DFT results

| crystal | symmetry | functional | magnetic moment [μB per atom] | measured |
|---|---|---|---|---|
| hexagonal Co<sub>3</sub>Nb | P6<sub>3</sub>mc, #186 | vdW-DF-cx | 0.47 | Co3Nb (C15, Fd-3m): saturation moment per atom = 0.128 μB |